First-principles data

rock-salt SrO (Fm-3m) by r2SCAN meta-GGA -> crystal density 5.01 g cm⁻³, energy relative to the most stable decomposition products -830 meV per atom, energy of cohesion 5.29 eV per atom; vs measured: density = 5.1 g/cm³ (cubic, 298 K), cohesive energy = 1002 kJ/mol, or 5.193 eV per atom (heats of formation)
YFe₃Si₂ (P6₃/mmc) by r2SCAN meta-GGA -> crystal density 5.78 g cm⁻³, energy relative to the most stable decomposition products -10 meV per atom, energy of cohesion 5.07 eV per atom, total density of states (TDOS) at E_F 0.45 per eV per atom
CrMoO₄ (I4₁md) by r2SCAN+U -> crystal density 5.53 g cm⁻³, energy relative to the most stable decomposition products -12 meV per atom
body-centered tetragonal gallium, without spin polarization by r2SCAN meta-GGA -> crystal density 6.49 g cm⁻³, energy of cohesion 2.70 eV per atom, total density of states (TDOS) at E_F 0.342 per eV per atom; vs measured: Ga (Cmce): cohesive energy = 2.82 eV per atom (heat of atomization); Ga (alpha (A11), Cmce): density = 5.91 g/cm³
CsCuNi3O8 (P63/mmc) by r2SCAN+U -> crystal density 4.18 g cm⁻³, energy relative to the most stable decomposition products 27 meV per atom
Li36Ni9Ge2O31 (C2) by r2SCAN+U -> crystal density 3.29 g cm⁻³, energy relative to the most stable decomposition products 54 meV per atom
CuNiFeKrS₄ (P2₁/c) by r2SCAN+rVV10 -> crystal density 3.81 g cm⁻³, energy relative to the most stable decomposition products 86 meV per atom, energy of cohesion 3.65 eV per atom, total density of states (TDOS) at E_F 0.27 per eV per atom
Na₃LiCd₂Bi₂O (Immm) by r2SCAN+rVV10 -> crystal density 6.15 g cm⁻³, energy relative to the most stable decomposition products 96 meV per atom, energy of cohesion 2.43 eV per atom, total density of states (TDOS) at E_F 0.00 per eV per atom
InGeSb (P3) by r2SCAN+rVV10 -> crystal density 5.61 g cm⁻³, energy relative to the most stable decomposition products 47 meV per atom, energy of cohesion 3.25 eV per atom
In₂SnO₅ (P2₁/m) by r2SCAN+rVV10 -> crystal density 7.15 g cm⁻³, energy relative to the most stable decomposition products 143 meV per atom, energy of cohesion 4.66 eV per atom
CoNiSn (P6₃/mmc) by r2SCAN meta-GGA -> crystal density 9.47 g cm⁻³, energy of cohesion 4.20 eV per atom, total density of states (TDOS) at E_F 0.295 per eV per atom
HgSe₂ (Pa3̄) by r2SCAN+rVV10 -> crystal density 7.82 g cm⁻³, energy relative to the most stable decomposition products 99 meV per atom, energy of cohesion 2.12 eV per atom, total density of states (TDOS) at E_F 0.12 per eV per atom
CaSc₂Ni (P4/nmm) by r2SCAN meta-GGA -> crystal density 3.07 g cm⁻³, energy relative to the most stable decomposition products 90 meV per atom, energy of cohesion 3.86 eV per atom, total density of states (TDOS) at E_F 0.77 per eV per atom
tungsten dinitride (WN₂) (P6₃/mmc) by r2SCAN meta-GGA -> crystal density 12.33 g cm⁻³, energy of cohesion 6.21 eV per atom; vs measured: WN2 (hexagonal): density = 7700 kg/m³
TaNb₄Fe₄As₄ (I4/m) by r2SCAN meta-GGA -> crystal density 9.22 g cm⁻³, energy relative to the most stable decomposition products 87 meV per atom, energy of cohesion 5.33 eV per atom, total density of states (TDOS) at E_F 0.46 per eV per atom
WMo₂N₃ (Cm) by r2SCAN meta-GGA -> crystal density 10.56 g cm⁻³, energy relative to the most stable decomposition products 12 meV per atom, energy of cohesion 6.12 eV per atom, total density of states (TDOS) at E_F 0.18 per eV per atom
Fe₃Zn₃Ge₄ (Im3̄m) by r2SCAN meta-GGA -> crystal density 6.99 g cm⁻³, energy relative to the most stable decomposition products 280 meV per atom, energy of cohesion 3.14 eV per atom, total density of states (TDOS) at E_F 0.49 per eV per atom
Rh2WSn (Pmmn) by r2SCAN meta-GGA -> crystal density 13.46 g cm⁻³, energy relative to the most stable decomposition products 281 meV per atom, energy of cohesion 5.59 eV per atom, total density of states (TDOS) at E_F 0.45 per eV per atom
MgTiNb₂ (P4/nmm) by r2SCAN meta-GGA -> crystal density 5.61 g cm⁻³, energy relative to the most stable decomposition products 26 meV per atom, energy of cohesion 4.79 eV per atom, total density of states (TDOS) at E_F 1.09 per eV per atom
Gd2NbO5 (P4mm) by r2SCAN meta-GGA -> crystal density 6.08 g cm⁻³, energy relative to the most stable decomposition products 183 meV per atom, energy of cohesion 6.85 eV per atom, total density of states (TDOS) at E_F 0.05 per eV per atom
LaZnO2 (Amm2) by r2SCAN meta-GGA -> crystal density 6.71 g cm⁻³, energy relative to the most stable decomposition products 67 meV per atom, energy of cohesion 5.41 eV per atom, total density of states (TDOS) at E_F 0.03 per eV per atom
Co3IrPt2 (P4/mmm) by r2SCAN meta-GGA -> crystal density 15.81 g cm⁻³, energy relative to the most stable decomposition products 48 meV per atom, energy of cohesion 5.50 eV per atom, total density of states (TDOS) at E_F 0.72 per eV per atom
iron(II) oxide (FeO) (C2/c) by r2SCAN+U -> crystal density 5.67 g cm⁻³, energy relative to the most stable decomposition products 92 meV per atom; vs measured: FeO (rock-salt, Fm-3m): density = 5.87 g/cm³ (298 K, wuestite Fe_xO, nominally FeO, X-ray density)
Li₃La₃As₄ (I4̄3d) by r2SCAN meta-GGA -> crystal density 5.63 g cm⁻³, energy relative to the most stable decomposition products 274 meV per atom, energy of cohesion 3.97 eV per atom